Computed values

compound & system & method & remark & energy of the segregated solute minus that of the solute on a substitutional site in bulk Rh [eV] \\
\hline
Ti at the Σ3 (112)[1-10] symmetric tilt grain boundary in fcc Rh & substituting for Rh 0.5 Å from the boundary plane, one solute atom per 0.71 nm² & DFT-r2SCAN & this method missed its lab check & 0.18 \\